rutile TiO2 [P42/mnm], vacancy of Ti, charge -1, spin 1/2, about C1 symmetry, nucleus: Ti with 6 O at 1.80 to 2.24 Å, 2.24 Å from the atom with the most spin | HSE06 (remark: this charge is never the stable one; the state is in doubt) | isotropic hyperfine parameter a for ⁴⁷Ti 0.48 MHz | axial component of the ⁴⁷Ti hyperfine tensor, (A∥ − a_iso)/2 -0.45 MHz | quadrupole coupling constant eQV_zz/h for titanium-47 -39.6 MHz | quadrupolar asymmetry parameter ηQ 0.69 | spin-up minus spin-down electron count in the atom's Voronoi cell 0.000 electrons | d-projected spin magnetization within the atom's PAW sphere -0.001 electrons